Simulation summary

Compound  Space group  Case  Theory  Remark  Result
Hg2CdMgSe4  Pmm2  -  r²SCAN  -  hole mass (harmonic mean over directions) 0.174 m_e
Sn2SSe  Pmn21  +1% uniaxial strain along [001], other dimensions held  rev-vdW-DF2  -  hole mass (harmonic mean over directions) 0.261 m_e; energy relative to the unstrained cell 0.258 meV/atom; uniaxial stress, positive in tension 0.365 GPa
VTiCN  P3m1  -  PBE  -  magnetic moment 0.21 μB per atom
Hg2Pb2SeTe3  Pm  -  WC  doubtful: it includes the strain energy of another functional's geometry  formation energy -0.23 eV per atom
chalcopyrite magnesium silicon arsenide  I-42d  -  PBEsol  -  bulk modulus 63 GPa
WTiCo2O8  Amm2  -  r2SCAN+rVV10  not the ground state; doubtful: it includes the strain energy of another functional's geometry  formation energy -1.95 eV per atom
V2Ni  Fm-3m  at 6 GPa  PBE  -  density of states within about 0.2 eV of the Fermi level 1.836 states/eV per atom; mean Fermi velocity 2.423 10⁵ m/s
caesium hexachlororuthenate(IV) (Cs2RuCl6)  Fm-3m  +0.75% uniaxial strain along [001]  PBEsol  -  volume 28.6 Å³ per atom
AlIn3Sc2N6  Pm  -  r²SCAN  doubtful  hole mass (harmonic mean over directions) 0.757 m_e
BaSnHf2O6  I-42m  -  PBE  doubtful  hole mass (harmonic mean over directions) 1.143 m_e
Mo2W  C2/m  -  PBEsol  -  shortest distance from W to its first shell of neighbours 2.714 Å; longest distance from W to its first shell of neighbours 2.722 Å
NbTiGe2Si2  F222  on the lattice of TiVGe2Si2  r2SCAN+rVV10  -  density of states within about 0.2 eV of the Fermi level 0.229 states/eV per atom